DFT results

Ta₅W₄ intermetallic (P3̄m1) was studied in r2SCAN, where its resistivity from phonons at 300 K (in the basal plane) equals 9.359 μΩ cm, its resistivity from phonons at 300 K (along c) equals 12.18 μΩ cm, its electron-phonon coupling constant λ equals 0.448 and its electrons' mean free path at 300 K equals 8.590 nm.
Au₆LiAg intermetallic (Cmmm) was studied in PBEsol (remark: doubtful: it relaxed to a cell whose proportions differ from the given one's by over 8%), where its formation energy equals -0.19 eV/atom.